Calculated properties

Q: What does harmonic transition-state theory on r2SCAN+rVV10//rev-vdW-DF2 give for the reaction Ir(C2H4)(acac)* → Ir(acac)* + C2H4* on Ir(100) (acac: acetylacetonate) (remark: the same calculation in rev-vdW-DF2 missed its lab check on barriers)?
A: The log₁₀ of the forward rate constant kf (s⁻¹) at 200 °C is -0.6, the log₁₀ of the forward rate constant kf (s⁻¹) at 300 °C is 1.7, the log₁₀ of the forward rate constant kf (s⁻¹) at 400 °C is 3.4 and the log10(k_rev/s⁻¹) at 300 °C, per site at unit coverages is 1.9.